DFT results

compound; space group; method; near-Fermi-level density of states (DOS, window half-width ≈ 0.4 eV) [states/eV per atom]; spin polarization near the Fermi level [%]; largest atomic spin magnetic moment [μ_B]
Cr2Ru3Rh3Zn4; Pmmm; SCAN+rVV10; 0.729; 30.09; 2.050